crystal & space group & functional & result \\
\hline
rhombohedral Sr-Pd-Sn compound SrPdSn$_2$ & R$\bar{3}$m & DFT-r2SCAN & free-carrier plasma energy without interband screening 4.51 eV; smallest principal Drude plasma energy ħω_p 3.45 eV; energy of the lowest plasmon mode 12.00 eV; Q$_{LSP}$ (−ε′/ε″) at 633 nm 0.02; α$_s$ (opaque sample) 51 %; daylight transmittance of a 10 nm film 36 % \\
monoclinic Sr-In-Al compound Sr$_2$In$_3$Al & Cm & DFT-r2SCAN & free-carrier plasma energy without interband screening 2.72 eV; smallest principal Drude plasma energy ħω_p 2.18 eV; energy of the lowest plasmon mode 11.14 eV; α$_s$ (opaque sample) 42 %; daylight transmittance of a 10 nm film 14 %; hyperbolic window width 0.00 eV \\